Simulation summary

Sc6Mg7 intermetallic (space group #166) / r2SCAN / electronic density of states at the Fermi level N(EF) 1.18 per eV per atom
sodium yttrium chromium oxide Na3Y2CrO6 (space group #12) / r²SCAN+U / electron effective mass 2.80 m_0
barium thorium zinc phosphide BaTh2ZnP4 (space group #63) / r²SCAN+rVV10 / nearest-neighbour bond length d(Zn–P) 2.38 angstrom / nearest-neighbour bond length d(Th–P) 2.85 angstrom / nearest-neighbour bond length d(Ba–P) 3.23 angstrom
CrMn2CuN (space group P-4m2) / r2SCAN / second-order elastic constant C11 253 GPa / second-order elastic constant C12 65.3 GPa / second-order elastic constant C13 59.9 GPa / second-order elastic constant C33 292 GPa / second-order elastic constant C44 71.8 GPa / second-order elastic constant C66 72.0 GPa